Task: estimate the HSE06 (partly with r2SCAN force constants) + T-matrix and Boltzmann transport result for a K substitutional (K_Si) in c-Si (neutral, off-center K, 1 unpaired electron, defect concentration 1×10²⁰ cm⁻³) (remark: the same calculation in r2SCAN missed its lab check; leaves out scattering by the defect's spin or reorientation; from a small supercell, whose images affect the defect strongly; rough, as an atom is too loosely held to be harmonic).
Answer: mean phonon-defect scattering rate (1 THz) 1.0 ns⁻¹, mean phonon-defect scattering rate (1.5 THz) 8.4 ns⁻¹, mean phonon-defect scattering rate (2 THz) 80 ns⁻¹, mean phonon-defect scattering rate (3 THz) 98 ns⁻¹, mean phonon-defect scattering rate (4 THz) 190 ns⁻¹ and mean phonon-defect scattering rate (6 THz) 180 ns⁻¹

Task: estimate the r2SCAN + T-matrix and Boltzmann transport result for Sb on Mg's site in MgO (Fm-3m) (charge -1, no free-carrier scattering, 1e20 defects/cm³) (remark: this method missed its lab check on dopants that give free carriers; the defect's scattering is probably a little low).
Answer: mean phonon-defect scattering rate (2 THz) 640 ns⁻¹, mean phonon-defect scattering rate (3 THz) 630 ns⁻¹, mean phonon-defect scattering rate (4 THz) 440 ns⁻¹, mean phonon-defect scattering rate (6 THz) 370 ns⁻¹, mean phonon-defect scattering rate (8 THz) 250 ns⁻¹ and mean phonon-defect scattering rate (12 THz) 280 ns⁻¹

Q: What does r2SCAN + T-matrix and Boltzmann transport give for interstitial Si in beta-Ga2O3 (C2/m) (charge +4, no free-carrier scattering, 1e20 defects/cm³) (remark: this method missed its lab check on dopants that give free carriers; the defect's scattering is probably a little low; the longest shear waves are probably too slow; rough, as a distortion around the defect is nearly unstable)?
A: The mean phonon-defect scattering rate (1 THz) is 370 ns⁻¹.

Task: estimate the HSE06 (partly with r2SCAN force constants) + T-matrix and Boltzmann transport result for a Ti-for-In substitution (Ti_In) in wurtzite InN (defect charge +1, concentration 1e20 cm⁻³, carrier-phonon scattering not included) (remark: the same calculation in r2SCAN missed its lab check on dopants that give free carriers; the defect's scattering is probably a little low; from a small supercell, whose images affect the defect strongly).
Answer: mean phonon-defect scattering rate (0.5 THz) 0.0083 ns⁻¹, mean phonon-defect scattering rate (1 THz) 0.14 ns⁻¹, mean phonon-defect scattering rate (1.5 THz) 0.81 ns⁻¹, mean phonon-defect scattering rate (2 THz) 2.9 ns⁻¹, mean phonon-defect scattering rate (3 THz) 25 ns⁻¹ and mean phonon-defect scattering rate (4 THz) 51 ns⁻¹

Q: What does HSE06 (partly with r2SCAN force constants) + T-matrix and Boltzmann transport give for the H interstitial (H_i) in cubic ZnSe (defect charge +1, concentration 1e20 cm⁻³, carrier-phonon scattering not included) (remark: the same calculation in r2SCAN missed its lab check on dopants that give free carriers; the defect's scattering is probably a little low; rough, as an atom is too loosely held to be harmonic)?
A: The mean phonon-defect scattering rate (0.5 THz) is 0.53 ns⁻¹, the mean phonon-defect scattering rate (1 THz) is 30 ns⁻¹, the mean phonon-defect scattering rate (1.5 THz) is 79 ns⁻¹, the mean phonon-defect scattering rate (2 THz) is 50 ns⁻¹ and the mean phonon-defect scattering rate (3 THz) is 43 ns⁻¹.

Task: estimate the PBEsol (partly with r2SCAN force constants) + T-matrix and Boltzmann transport result for a Co-for-Ga substitution (Co_Ga) in zinc-blende GaSb (F-43m) (1 × 10^20 defects per cm^3, each with charge -1 and 3 unpaired electrons, no phonon scattering by free carriers) (remark: the same calculation in r2SCAN missed its lab check on dopants that give free carriers; the defect's scattering is probably a little low; leaves out scattering by the defect's spin or reorientation; the host's gap nearly or wholly closes in this functional).
Answer: mean phonon-defect scattering rate (0.5 THz) 0.049 ns⁻¹, mean phonon-defect scattering rate (1 THz) 1.2 ns⁻¹, mean phonon-defect scattering rate (1.5 THz) 16 ns⁻¹, mean phonon-defect scattering rate (2 THz) 20 ns⁻¹ and mean phonon-defect scattering rate (3 THz) 2.2 ns⁻¹

Task: estimate the r2SCAN + T-matrix and Boltzmann transport result for interstitial Mn in alpha-Al2O3 (R-3c) (charge +3, 2 unpaired electrons, no free-carrier scattering, 1e20 defects/cm³) (remark: this method missed its lab check on dopants that give free carriers; the defect's scattering is probably a little low; leaves out scattering by the defect's spin or reorientation).
Answer: mean phonon-defect scattering rate (2 THz) 2.5 ns⁻¹, mean phonon-defect scattering rate (3 THz) 13 ns⁻¹, mean phonon-defect scattering rate (4 THz) 44 ns⁻¹, mean phonon-defect scattering rate (6 THz) 300 ns⁻¹, mean phonon-defect scattering rate (8 THz) 240 ns⁻¹ and mean phonon-defect scattering rate (12 THz) 240 ns⁻¹

Task: estimate the PBEsol (partly with r2SCAN force constants) + T-matrix and Boltzmann transport result for the Ti interstitial (Ti_i) in cubic BAs (F-43m) (1 × 10^20 defects per cm^3, each with charge +1 and 3 unpaired electrons, no phonon scattering by free carriers) (remark: the same calculation in r2SCAN missed its lab check on dopants that give free carriers; leaves out scattering by the defect's spin or reorientation).
Answer: mean phonon-defect scattering rate (1.5 THz) 0.33 ns⁻¹, mean phonon-defect scattering rate (2 THz) 1.1 ns⁻¹, mean phonon-defect scattering rate (3 THz) 7.6 ns⁻¹, mean phonon-defect scattering rate (4 THz) 62 ns⁻¹, mean phonon-defect scattering rate (6 THz) 130 ns⁻¹ and mean phonon-defect scattering rate (8 THz) 75 ns⁻¹

Q: What does r2SCAN + T-matrix and Boltzmann transport give for a N-for-Sb substitution (N_Sb) in zinc-blende AlSb (net charge -1, 1 unpaired e⁻, 1E20 defects/cc, free-carrier scattering omitted) (remark: this method missed its lab check on dopants that give free carriers; the defect's scattering is probably a little low; leaves out scattering by the defect's spin or reorientation)?
A: The mean phonon-defect scattering rate (0.5 THz) is 0.15 ns⁻¹, the mean phonon-defect scattering rate (1 THz) is 3.0 ns⁻¹, the mean phonon-defect scattering rate (1.5 THz) is 16 ns⁻¹, the mean phonon-defect scattering rate (2 THz) is 45 ns⁻¹ and the mean phonon-defect scattering rate (3 THz) is 100 ns⁻¹.

Task: estimate the HSE06 (partly with r2SCAN force constants) + T-matrix and Boltzmann transport result for the P interstitial (P_i) in Ge-I (defect charge -1, concentration 1e20 cm⁻³, carrier-phonon scattering not included) (remark: the same calculation in r2SCAN missed its lab check on dopants that give free carriers; rough, as its electronic state depends on the k-points; rough, as an atom is too loosely held to be harmonic).
Answer: mean phonon-defect scattering rate (0.5 THz) 0.047 ns⁻¹, mean phonon-defect scattering rate (1 THz) 1.0 ns⁻¹, mean phonon-defect scattering rate (1.5 THz) 49 ns⁻¹, mean phonon-defect scattering rate (2 THz) 100 ns⁻¹, mean phonon-defect scattering rate (3 THz) 75 ns⁻¹ and mean phonon-defect scattering rate (4 THz) 53 ns⁻¹

Q: What does r2SCAN + T-matrix and Boltzmann transport give for the Ar interstitial (Ar_i) in diamond (C) (1 × 10²⁰ neutral defects per cubic centimeter) (remark: this method missed its lab check)?
A: The mean phonon-defect scattering rate (4 THz) is 0.75 ns⁻¹, the mean phonon-defect scattering rate (6 THz) is 7.1 ns⁻¹, the mean phonon-defect scattering rate (8 THz) is 220 ns⁻¹, the mean phonon-defect scattering rate (12 THz) is 140 ns⁻¹, the mean phonon-defect scattering rate (16 THz) is 140 ns⁻¹ and the mean phonon-defect scattering rate (24 THz) is 140 ns⁻¹.

Q: What does HSE06 (partly with r2SCAN force constants) + T-matrix and Boltzmann transport give for a Si-for-Zr substitution (Si_Zr) in monoclinic ZrO2 (1 x 10^20 uncharged defects per cm³, silicon relaxed away from the ideal site) (remark: the same calculation in r2SCAN missed its lab check; the host's anharmonic force constants fit less well than usual)?
A: The mean phonon-defect scattering rate (1.5 THz) is 4.2 ns⁻¹, the mean phonon-defect scattering rate (2 THz) is 15 ns⁻¹, the mean phonon-defect scattering rate (3 THz) is 110 ns⁻¹, the mean phonon-defect scattering rate (4 THz) is 140 ns⁻¹, the mean phonon-defect scattering rate (6 THz) is 190 ns⁻¹ and the mean phonon-defect scattering rate (8 THz) is 190 ns⁻¹.

Q: What does HSE06 (partly with r2SCAN force constants) + T-matrix and Boltzmann transport give for a Sb-for-Zn substitution (Sb_Zn) in ZnInGaO4 (R3m) (ordered host, 1×10²⁰ defects per cm³ in charge state +3, excluding free-carrier scattering) (remark: the same calculation in r2SCAN missed its lab check on dopants that give free carriers; the defect's scattering is probably a little low; the real, disordered material conducts heat much less well)?
A: The mean phonon-defect scattering rate (0.5 THz) is 0.058 ns⁻¹ and the mean phonon-defect scattering rate (1 THz) is 1.3 ns⁻¹.

Q: What does r2SCAN + T-matrix and Boltzmann transport give for a C-for-O substitution (C_O) in rutile GeO2 (P42/mnm) (net charge -1, 1 unpaired e⁻, 1E20 defects/cc, free-carrier scattering omitted) (remark: this method missed its lab check on dopants that give free carriers; the defect's scattering is probably a little low; leaves out scattering by the defect's spin or reorientation)?
A: The mean phonon-defect scattering rate (1.5 THz) is 0.091 ns⁻¹, the mean phonon-defect scattering rate (2 THz) is 0.27 ns⁻¹, the mean phonon-defect scattering rate (3 THz) is 1.5 ns⁻¹, the mean phonon-defect scattering rate (4 THz) is 10 ns⁻¹, the mean phonon-defect scattering rate (6 THz) is 50 ns⁻¹ and the mean phonon-defect scattering rate (8 THz) is 32 ns⁻¹.

Task: estimate the r2SCAN + T-matrix and Boltzmann transport result for a Ni-for-B substitution (Ni_B) in zinc-blende BP (defect charge +1, concentration 1e20 cm⁻³, carrier-phonon scattering not included) (remark: this method missed its lab check on dopants that give free carriers; rough, as its electronic state depends on the k-points).
Answer: mean phonon-defect scattering rate (1.5 THz) 0.86 ns⁻¹, mean phonon-defect scattering rate (2 THz) 3.2 ns⁻¹, mean phonon-defect scattering rate (3 THz) 32 ns⁻¹, mean phonon-defect scattering rate (4 THz) 300 ns⁻¹, mean phonon-defect scattering rate (6 THz) 230 ns⁻¹ and mean phonon-defect scattering rate (8 THz) 150 ns⁻¹

Q: What does HSE06 (partly with r2SCAN force constants) + T-matrix and Boltzmann transport give for a Cu-for-C substitution (Cu_C) in 3C-SiC (F-43m) (1×10^20 uncharged defects per cm³, each with 3 unpaired electrons) (remark: the same calculation in r2SCAN missed its lab check; leaves out scattering by the defect's spin or reorientation; from a small supercell, whose images affect the defect strongly)?
A: The mean phonon-defect scattering rate (2 THz) is 0.72 ns⁻¹, the mean phonon-defect scattering rate (3 THz) is 12 ns⁻¹, the mean phonon-defect scattering rate (4 THz) is 630 ns⁻¹, the mean phonon-defect scattering rate (6 THz) is 55 ns⁻¹, the mean phonon-defect scattering rate (8 THz) is 110 ns⁻¹ and the mean phonon-defect scattering rate (12 THz) is 120 ns⁻¹.

Q: What does PBEsol (partly with r2SCAN force constants) + T-matrix and Boltzmann transport give for the C interstitial (C_i) in zinc-blende GaAs (1×10^20 uncharged defects per cm³, each with 2 unpaired electrons) (remark: the same calculation in r2SCAN missed its lab check; leaves out scattering by the defect's spin or reorientation; from a small supercell, whose images affect the defect strongly)?
A: The mean phonon-defect scattering rate (0.5 THz) is 0.070 ns⁻¹, the mean phonon-defect scattering rate (1 THz) is 1.9 ns⁻¹, the mean phonon-defect scattering rate (1.5 THz) is 69 ns⁻¹, the mean phonon-defect scattering rate (2 THz) is 53 ns⁻¹, the mean phonon-defect scattering rate (3 THz) is 53 ns⁻¹ and the mean phonon-defect scattering rate (4 THz) is 6.3 ns⁻¹.

Task: estimate the r2SCAN + T-matrix and Boltzmann transport result for Na on In's site in bixbyite In2O3 (Ia-3) (C2-symmetric In site, charge -2, no free-carrier scattering, 1e20 defects/cm³) (remark: this method missed its lab check on dopants that give free carriers; the defect's scattering is probably a little low; the change in the bonds probably reaches beyond the atoms calculated).
Answer: mean phonon-defect scattering rate (0.5 THz) 0.026 ns⁻¹, mean phonon-defect scattering rate (1 THz) 0.38 ns⁻¹, mean phonon-defect scattering rate (1.5 THz) 1.8 ns⁻¹, mean phonon-defect scattering rate (2 THz) 5.5 ns⁻¹, mean phonon-defect scattering rate (3 THz) 25 ns⁻¹ and mean phonon-defect scattering rate (4 THz) 60 ns⁻¹

Task: estimate the r2SCAN + T-matrix and Boltzmann transport result for interstitial Ti in wurtzite AlN (P63mc) (charge +2, 2 unpaired electrons, no free-carrier scattering, 1e20 defects/cm³) (remark: this method missed its lab check on dopants that give free carriers; the defect's scattering is probably a little low; leaves out scattering by the defect's spin or reorientation).
Answer: mean phonon-defect scattering rate (2 THz) 0.79 ns⁻¹, mean phonon-defect scattering rate (3 THz) 6.1 ns⁻¹, mean phonon-defect scattering rate (4 THz) 62 ns⁻¹, mean phonon-defect scattering rate (6 THz) 86 ns⁻¹, mean phonon-defect scattering rate (8 THz) 170 ns⁻¹ and mean phonon-defect scattering rate (12 THz) 220 ns⁻¹